Compound  Space group  Functional  Result
W2Si  P42/mnm, No. 136  r2SCAN  density 15.13 g/cm³; energy above competing phases 174 meV/atom; cohesive energy 6.85 eV/atom; states at Fermi level 0.40 per eV per atom
Ga2Ca4As2Te3  R-3m, No. 166  r2SCAN+rVV10  density 4.58 g/cm³; energy above competing phases 62 meV/atom; cohesive energy 3.94 eV/atom
La4Ni3Ir  Pm  r2SCAN  density 8.27 g/cm³; energy above competing phases 28 meV/atom; cohesive energy 5.00 eV/atom; states at Fermi level 0.71 per eV per atom
InMg6LiO8  I4/mmm, No. 139  r2SCAN+rVV10  density 4.30 g/cm³; energy above competing phases 25 meV/atom; cohesive energy 5.12 eV/atom